Computed values

## Ge2Si3 [C2/c], (110) surface, 9.4 Å film, hydrogen-capped
DFT-PBEsol results
IP: 4.72 eV